With r²SCAN, we obtain for monoclinic Al7Pd4Mg3 (space group C2/m) an ε2^inter(3 eV) of 10 and an ε2^inter(5 eV) of 4.6.

With r²SCAN, we obtain for tetragonal Sn2Sc2Ca2O (space group I4/mmm) an ε2^inter(3 eV) of 12 and an ε2^inter(5 eV) of 6.1.

Calculations on monoclinic Pt6PdNb2 (space group C2/m) with r²SCAN yield an ε2^inter(0.5 eV) of 71, an ε2^inter(0.75 eV) of 63, an ε2^inter(1 eV) of 55, an ε2^inter(1.25 eV) of 49, an ε2^inter(1.5 eV) of 42 and an ε2^inter(2 eV) of 30.

With r2SCAN+rVV10, we obtain for C14H16AuS6 (space group P-1) an ε2^inter(3 eV) of 0.54 and an ε2^inter(5 eV) of 1.3.

Calculations on cubic Zn6RhNiSr2 (space group Fm-3m) with r²SCAN yield an ε2^inter(3 eV) of 13 and an ε2^inter(5 eV) of 6.3.

With r²SCAN, we obtain for orthorhombic Zn2NiLa (space group Cmcm) an ε2^inter(0.5 eV) of 41, an ε2^inter(0.75 eV) of 38, an ε2^inter(1 eV) of 30, an ε2^inter(1.25 eV) of 26, an ε2^inter(1.5 eV) of 23 and an ε2^inter(2 eV) of 24.

Calculations on tetragonal PtPdCa4 (space group P4/mmm) with r²SCAN yield an ε2^inter(0.5 eV) of 17, an ε2^inter(0.75 eV) of 27, an ε2^inter(1 eV) of 31, an ε2^inter(1.25 eV) of 34, an ε2^inter(1.5 eV) of 30 and an ε2^inter(2 eV) of 14.

With r²SCAN, we obtain for orthorhombic AlZr3Mg (space group Cmcm) an ε2^inter(0.5 eV) of 56, an ε2^inter(0.75 eV) of 43, an ε2^inter(1 eV) of 43, an ε2^inter(1.25 eV) of 37, an ε2^inter(1.5 eV) of 30 and an ε2^inter(2 eV) of 25.

With r²SCAN, we obtain for tetragonal Ga6Sc (space group P4/nbm) an ε2^inter(0.5 eV) of 53, an ε2^inter(0.75 eV) of 40, an ε2^inter(1 eV) of 47, an ε2^inter(1.25 eV) of 55, an ε2^inter(1.5 eV) of 49 and an ε2^inter(2 eV) of 37.

With r²SCAN, we obtain for Sr3Zn2Al7 (space group R-3m) an ε2^inter(0.5 eV) of 45, an ε2^inter(0.75 eV) of 53, an ε2^inter(1 eV) of 47, an ε2^inter(1.25 eV) of 42, an ε2^inter(1.5 eV) of 36 and an ε2^inter(2 eV) of 25.

Calculations on hexagonal GaPtSr (space group P6_3/mmc) with r²SCAN yield an ε2^inter(3 eV) of 4.7 and an ε2^inter(5 eV) of 3.5.

With r²SCAN, we obtain for CaPd3B (space group P21/m) an ε2^inter(0.5 eV) of 22, an ε2^inter(0.75 eV) of 30, an ε2^inter(1 eV) of 31, an ε2^inter(1.25 eV) of 28, an ε2^inter(1.5 eV) of 20 and an ε2^inter(2 eV) of 16.

Calculations on tetragonal Au5YLa4 (space group P4/mmm) with r²SCAN yield an ε2^inter(0.5 eV) of 44, an ε2^inter(0.75 eV) of 32, an ε2^inter(1 eV) of 28, an ε2^inter(1.25 eV) of 19, an ε2^inter(1.5 eV) of 13 and an ε2^inter(2 eV) of 16.

With r²SCAN, we obtain for hexagonal AlGaZn3 (space group P6_3mc) an ε2^inter(0.5 eV) of 157, an ε2^inter(0.75 eV) of 129, an ε2^inter(1 eV) of 121, an ε2^inter(1.25 eV) of 107, an ε2^inter(1.5 eV) of 54 and an ε2^inter(2 eV) of 17.

With r2SCAN+rVV10, we obtain for hexagonal Rh2BiTe2 (space group P6_3/mmc) an ε2^inter(0.5 eV) of 43, an ε2^inter(0.75 eV) of 50, an ε2^inter(1 eV) of 46, an ε2^inter(1.25 eV) of 40, an ε2^inter(1.5 eV) of 27 and an ε2^inter(2 eV) of 20.

Calculations on tetragonal Ga4AuY5 (space group P4/mmm) with r²SCAN yield an ε2^inter(3 eV) of 13 and an ε2^inter(5 eV) of 5.3.

Calculations on hexagonal Sn2In3RuSc3 (space group P-62m) with r²SCAN yield an ε2^inter(3 eV) of 22 and an ε2^inter(5 eV) of 9.1.

With r²SCAN, we obtain for orthorhombic AlZnCu5 (space group Cmcm) an ε2^inter(3 eV) of 9.0 and an ε2^inter(5 eV) of 6.1.

With r²SCAN, we obtain for trigonal GaZn2Ni3 (space group P-3m1) an ε2^inter(0.5 eV) of 25, an ε2^inter(0.75 eV) of 9.8, an ε2^inter(1 eV) of 9.6, an ε2^inter(1.25 eV) of 12, an ε2^inter(1.5 eV) of 14 and an ε2^inter(2 eV) of 11.

With r²SCAN, we obtain for orthorhombic Al2IrHf (space group Cmcm) an ε2^inter(0.5 eV) of 30, an ε2^inter(0.75 eV) of 27, an ε2^inter(1 eV) of 29, an ε2^inter(1.25 eV) of 33, an ε2^inter(1.5 eV) of 30 and an ε2^inter(2 eV) of 19.

With r²SCAN, we obtain for tetragonal AlPt6Pd2 (space group P4_2/mnm) an ε2^inter(0.5 eV) of 142, an ε2^inter(0.75 eV) of 78, an ε2^inter(1 eV) of 48, an ε2^inter(1.25 eV) of 38, an ε2^inter(1.5 eV) of 29 and an ε2^inter(2 eV) of 20.

With r²SCAN, we obtain for monoclinic Zn3Au2Pd2 (space group C2/m) an ε2^inter(0.5 eV) of 52, an ε2^inter(0.75 eV) of 41, an ε2^inter(1 eV) of 31, an ε2^inter(1.25 eV) of 20, an ε2^inter(1.5 eV) of 14 and an ε2^inter(2 eV) of 11.

With r²SCAN, we obtain for YMgNi (space group C2/m) an ε2^inter(0.5 eV) of 73, an ε2^inter(0.75 eV) of 47, an ε2^inter(1 eV) of 35, an ε2^inter(1.25 eV) of 29, an ε2^inter(1.5 eV) of 23 and an ε2^inter(2 eV) of 14.

Calculations on SrIrSb (space group Pnma) with r²SCAN yield an ε2^inter(0.5 eV) of 51, an ε2^inter(0.75 eV) of 43, an ε2^inter(1 eV) of 28, an ε2^inter(1.25 eV) of 19, an ε2^inter(1.5 eV) of 15 and an ε2^inter(2 eV) of 8.5.